Calculated properties

* CoKTeO6 [#149]: HSE largest sphere-integrated Co moment magnitude 1.70 μ_B
* V2Si2O7 [#227]: HSE largest sphere-integrated V moment magnitude 1.58 μ_B
* PdFe2CsBr8 [#1]: HSE largest sphere-integrated Fe moment magnitude 3.88 μ_B, largest sphere-integrated Pd moment magnitude 1.09 μ_B, largest sphere-integrated Br moment magnitude 0.14 μ_B
* Ni2BaRb3F9 [#164]: HSE largest sphere-integrated Ni moment magnitude 1.75 μ_B
* SrMgCrP2O8 [#2]: HSE largest sphere-integrated Cr moment magnitude 3.06 μ_B
* Ag2LaF6 [#12]: HSE largest sphere-integrated Ag moment magnitude 0.33 μ_B
* C24H20Cl2CuN4O4 [#2]: HSE largest sphere-integrated Cu moment magnitude 0.72 μ_B
* K3BiNi2O6 [C2/m]: HSE largest sphere-integrated Ni moment magnitude 1.73 μ_B